Computed values

MS1 gives a neutral Nb-on-Ta antisite in TaNb2Mn3 (space group P4/mmm) (24-atom cell, from the pure elements) (remark: doubtful: it includes the strain energy of another functional's geometry) a defect formation energy of 0.3 eV.
r2SCAN+D3(BJ) predicts that a neutral hafnium interstitial (Hf_i) in TiHfBr6 (space group P-31m) (vs. pure elements, 24 atoms/cell) (remark: doubtful: the reference from which the result counts may be unsound) has a defect formation energy of 1.5 eV.
r²SCAN gives a neutral thallium monovacancy (V_Tl) in TlYSeTe (space group R3m) (vs. pure elements, 28 atoms/cell) a defect formation energy of 1.2 eV.
LDA predicts that a neutral P vacancy (next to 3 Ga and 1 In) in In2GaPAs2 (space group Pm) (24-atom cell, from the pure elements) (remark: doubtful: it includes the strain energy of another functional's geometry) has a defect formation energy of 2.6 eV.
HSE06 predicts that a neutral silicon monovacancy (v_Si) (next to 8 Mo and 2 Si) in Mo8VTaSi6 (space group C2) (vs. pure elements, 32 atoms/cell) (remark: doubtful: it includes the strain energy of another functional's geometry) has a defect formation energy of 2.5 eV.
LDA predicts that neutral boron at an interstitial site (B_i) in Y6CaSe8 (space group Fm-3m) (vs. pure elements, 60 atoms/cell) (remark: doubtful: it includes the strain energy of another functional's geometry) has a defect formation energy of 2.3 eV.
PET-OMAD-S (machine-learned potential) gives a neutral magnesium antisite on the zinc site (Mg_Zn) in Zn4Mg8Sr (space group C2/m) (vs. pure elements, 26 atoms/cell) a defect formation energy of 0.3 eV.
PBEsol gives a neutral oxygen interstitial (O_i) in beta-MnO2 (space group P42/mnm) (24-atom supercell, Mn-rich conditions) a defect formation energy of 7.7 eV.
PET-OMAD-S (machine-learned potential) predicts that a neutral tin monovacancy (V_Sn) in SnGe6 (space group P-1) (28-atom supercell, Ge-rich conditions) has a defect formation energy of 2.0 eV.
SevenNet-0+D3(BJ) (machine-learned potential) predicts that a neutral Pb vacancy (site 1 of 3) in SrPb3Ti4O12 (space group Amm2) (40-atom cell, from the pure elements) has a defect formation energy of 3.9 eV.
SevenNet-0 (machine-learned potential) predicts that a neutral fluorine interstitial (F_i) in NbZnF6 (space group R-3) (vs. pure elements, 32 atoms/cell) has a defect formation energy of -3.5 eV.
r²SCAN predicts that a neutral calcium antisite on the palladium site (Ca_Pd) (site 2 of 3) in InPd4Ca2Sb3 (space group P-4m2) (vs. pure elements, 30 atoms/cell) has a defect formation energy of 0.3 eV.
MACE-MPA-0 (machine-learned potential) gives a neutral O interstitial in K3ZrTa2O9 (space group P-3m1) (45-atom cell, from the pure elements) a defect formation energy of 1.1 eV.
HSE06 gives a neutral mercury interstitial (Hg_i) in Zn4HgMgTe6 (space group Cm) (vs. pure elements, 36 atoms/cell) (remark: doubtful: it includes the strain energy of another functional's geometry) a defect formation energy of 1.4 eV.
HSE06 predicts that a neutral tin antisite on the zirconium site (Sn_Zr) (14-fold site) in Sn2Zr6O (space group P4/mnc) (vs. pure elements, 36 atoms/cell) (remark: doubtful: it includes the strain energy of another functional's geometry) has a defect formation energy of 0.9 eV.
SOGGA gives a neutral copper monovacancy (V_Cu) in CuYSrS3 (space group Cmcm) (vs. pure elements, 36 atoms/cell) (remark: doubtful: it includes the strain energy of another functional's geometry) a defect formation energy of 1.4 eV.
r²SCAN predicts that a neutral lanthanum monovacancy (V_La) in NiLa2GeO6 (space group C2/m) (vs. pure elements, 30 atoms/cell) (remark: not the ground state) has a defect formation energy of 11.6 eV.
HSE06 predicts that a neutral In vacancy in InAl4N5 (space group Imm2) (50-atom cell, from the pure elements) has a defect formation energy of 5.9 eV.
r2SCAN+D3(BJ)-ATM gives a neutral titanium antisite on the tungsten site (Ti_W) in Al2WTi3 (space group P4/mmm) (vs. pure elements, 24 atoms/cell) a defect formation energy of 0.3 eV.
r2SCAN+D4 gives a neutral P interstitial in RbGaP (space group C2/m) (36-atom cell, from the pure elements) a defect formation energy of 1.4 eV.
r2SCAN-L predicts that a neutral tin antisite on the gold site (Sn_Au) (next to 1 Au, 1 In and 6 Sn) in Sn2In3Au4Sb (space group P3m1) (vs. pure elements, 30 atoms/cell) (remark: doubtful: it includes the strain energy of another functional's geometry) has a defect formation energy of 1.0 eV.
r²SCAN predicts that a neutral nickel monovacancy (V_Ni) (site 2 of 4) in Au3Ni8Sc (space group R3m) (vs. pure elements, 36 atoms/cell) has a defect formation energy of 1.0 eV.
HSE06 predicts that a neutral magnesium antisite on the cadmium site (Mg_Cd) (next to 4 Te) in Cd2Mg2SeTe3 (space group C2) (vs. pure elements, 32 atoms/cell) (remark: doubtful: it includes the strain energy of another functional's geometry) has a defect formation energy of -0.9 eV.
r²SCAN gives a neutral selenium antisite on the boron site (Se_B) in Y5BSe4 (space group I4/m) (vs. pure elements, 40 atoms/cell) (remark: doubtful) a defect formation energy of -2.8 eV.
SevenNet-0 (machine-learned potential) predicts that a neutral gallium monovacancy (V_Ga) (site 3 of 3) in Ga3In3Sc2N8 (space group Cm) (vs. pure elements, 32 atoms/cell) (remark: doubtful: the cell, or its vacuum, may be too small for this result) has a defect formation energy of 5.2 eV.
PET-OMat-S (machine-learned potential) predicts that a neutral barium monovacancy (V_Ba) in RhFeBaP2 (space group I-4m2) (vs. pure elements, 25 atoms/cell) has a defect formation energy of 2.3 eV.
LDA gives a neutral aluminum antisite on the boron site (Al_B) (next to 1 P) in Al3B2P3As2 (space group R3m) (vs. pure elements, 70 atoms/cell) (remark: doubtful: it includes the strain energy of another functional's geometry) a defect formation energy of -1.4 eV.
HSE06 gives neutral hydrogen at an interstitial site (H_i) in Ga2Ba3 (space group P4/mbm) (40-atom supercell, Ba-rich conditions) (remark: doubtful: it includes the strain energy of another functional's geometry) a defect formation energy of -0.9 eV.
PET-OMAD-S (machine-learned potential) predicts that a neutral Te vacancy in a sheet of ZrSeTe (36-atom cell, from the pure elements) has a defect formation energy of 1.8 eV.
r2SCAN+D3(BJ) gives a neutral P-on-Ga antisite (site 2 of 2) in In3Ga3Al2P8 (space group P-4) (32-atom cell, from the pure elements) a defect formation energy of 3.0 eV.
PET-OMAD-S (machine-learned potential) gives a neutral gallium antisite on the boron site (Ga_B) in Ga2Ru2LaB (space group P4/mmm) (vs. pure elements, 24 atoms/cell) a defect formation energy of 1.5 eV.
LDA predicts that a neutral oxygen monovacancy (V_O) (site 6 of 8) in Zn4CdMg3O8 (space group P3m1) (vs. pure elements, 48 atoms/cell) (remark: doubtful: it includes the strain energy of another functional's geometry) has a defect formation energy of 5.3 eV.